- Mo2Si [#140]: DFT (PBEsol) mean density of states in a window of roughly ±0.4 eV centred on EF 0.733 states/eV per atom